GW (G₀W₀@r²SCAN) run on Na2RbSbSeS3 (Cm, No. 8), at the lattice parameters of CsNa2SbSeS3 finished: computed bandgap = 4.05 eV
r²SCAN run on PdHf5 (P4/mmm, No. 123) finished: unit-cell parameter a = 3.178 angstrom, unit cell dimension c = 12.41 angstrom, D_calc = 13.24 g/cm³, average nearest-neighbor distance ⟨dNN⟩ = 3.005 angstrom